Computed values

Compound, Space group, Theory, Bulk modulus K [GPa]
tetragonal SnCuAu2Te4, "I-42m, No. 121", PET-MAD-S 1.6 (machine-learned potential), 54
monoclinic Ga4PAsBiSb, "Pm, No. 6", PET-MAD-S 1.6 (machine-learned potential), 54